{"formula": "Ga7La8Si9", "sg": "No. 187", "xc": "r²SCAN+rVV10", "bulk modulus B0 [GPa]": 84}